## amorphous InGaZnO4, Zn atom (bonded to 4 O; 2.85 Å from the defect) at an O vacancy (charge 0; the missing O was bonded to 2 Ga and 1 Zn; nearest metals Ga at 1.4 Å, Ga at 1.5 Å, Zn at 2.8 Å, In at 2.9 Å and In at 3.4 Å)
HSE06 on r2SCAN geometries results
remark: such values missed their lab check; a learned potential made the glass; includes a lasting rearrangement of the glass
C_Q(⁶⁷Zn): 16.2 MHz

## amorphous SiO2 with 4.1 OH per nm², etch step (*O)2Si(OH)2 + HF(g) → (*O)SiF(OH)2 + *OH (HF breaking the Si-O back bond, with a neighbouring group of the surface as the proton's relay), at a site where one Si atom starts bonded to O at 1.60, O at 1.63, O at 1.64, O at 1.64 Å, 1.45 nm² cell
RPBE//r2SCAN+rVV10 results
remark: not checked against measurements; one patch of a glass that a learned potential made; one site of one small amorphous model; the surface is metastable, as it has a lower form
adsorption energy of the reactant in the initial state, negative when bound: -0.19 eV
E(product) − E(separated reactants): -0.19 eV
ΔE (separated reactants → product, best site): -0.78 eV